Simulation summary

Compound, Symmetry, System, Functional, Remark, E_vac − E_VBM [eV], measured
(110)-oriented Er3GaS6 surface, Cmc21, -, r²SCAN, 4f levels left out, 6.1, -
LuAgS2, I41/amd, (101) surface, r2SCAN+rVV10, -, 5.0, -
(310)-oriented AgGaMgSe3 surface, C2221, -, r2SCAN+rVV10, -, 5.9, -
MgZn4Se5, P3m1, (11-20) surface, r²SCAN, -, 6.0, -
Rb3Nb(O2)4, I-42m, (101) surface, r²SCAN, -, 3.8, -
MgCN2, R-3m, (01-12) surface, r2SCAN+rVV10, -, 5.7, -
(110)-oriented O8Ta2Zn3 surface, C2/c, -, r²SCAN, -, 7.5, -
(100)-oriented Cu2HgSe2SnTe2 surface, C2, -, r2SCAN+rVV10, -, 4.9, -
(101)-oriented Au4O5Sb2 surface, Pnna, -, r²SCAN, -, 5.2, -
(121)-oriented orthorhombic perovskite strontium metaplumbate surface, -, -, GGA-PBEsol, -, 6.1, -
(100)-oriented rock-salt cadmium monosulfide surface, -, -, r²SCAN, -, 5.5, CdS (phase not stated): ionisation energy = 7.26 eV (photothreshold)
(111)-oriented antifluorite rubidium(I) oxide surface, -, -, r²SCAN, -, 1.7, -
Cd4Te2SeS, I-42m, (102) surface, r2SCAN+rVV10, -, 5.8, -
(10-14)-oriented O3-NaO2Sc surface, R-3m, -, r2SCAN+rVV10, -, 5.0, -
Sr3MgGe2O8, C2/c, (310) surface, r²SCAN, -, 6.1, -
SrNdCrO4, I4mm, (100) surface, r²SCAN, 4f levels left out, 2.9, -